Simulation summary

r²SCAN run on underdense amorphous InGaZnO4 of density 5.24 g/cm³, O atom (bonded to 3 In; to 4 In without the defect; 3.01 Å from the defect) at an O vacancy holding one H (charge -1; as H on metal; the missing O was bonded to 2 In and 1 Ga; nearest metals Ga at 1.8 Å, In at 2.2 Å, In at 2.5 Å, Ga at 3.2 Å and In at 3.5 Å) (remark: not checked against measurements; a learned potential made the glass; metals trap two of the electrons, and in HSE06 such forms are almost never as stable as charge +1; includes a lasting rearrangement of the glass; without the cell's charged background, about 0.2 eV higher per unit of positive charge; with the core hole its sign may differ) finished: O 1s BE shift (initial state only) vs. mean O BE of the defect-free film = -0.61 eV, initial-state O 1s core-level binding energy shift relative to the same atom in the defect-free structure = -0.61 eV
HSE06-D3(BJ)//r2SCAN+rVV10 run on amorphous SiO2 with 4.1 OH per nm², reaction [CH3O3S]* + Ru(EtCp)2 → EtCp* + [CH3O3S]Ru(EtCp) (Ru(EtCp)2 = bis(ethylcyclopentadienyl)ruthenium) at a full inhibitor layer of methanesulfonic acid (bound by MeSO3H + OH* → CH3SO3* + H2O; 3.4 per nm²), less one molecule per cell,, 1.45 nm² cell (remark: not checked against measurements; one patch of a glass that a learned potential made; the slab has a lower form) finished: ΔE_rxn (separated reactants → adsorbed products) = 2.28 eV, net reaction energy with reactants and products at infinite separation = 2.83 eV